Cu(100), with half a layer of Cl in fourfold hollows (c(2×2)), recoil ejection of CuCl from the surface, CuCl kicked as a unit along the outward surface normal, shared ligands included, bound by 8 Cu-Cu, 1 Cu-Cl and 3 Cl-Cu bonds, Cu 1.66 Å below the topmost atom, 1.01 nm² supercell, T = 0 K, one 6.222 eV recoil trajectory | r²SCAN molecular dynamics | surface-normal KE of CuCl at 15.7 fs 5.48 eV | surface-normal KE of CuCl at 32.33 fs 4.32 eV | surface-normal KE of CuCl at 49.31 fs 3.72 eV | surface-normal KE of CuCl at 70.59 fs 3.29 eV | surface-normal KE of CuCl at 88.41 fs 2.92 eV | surface-normal KE of CuCl at 111.53 fs 2.44 eV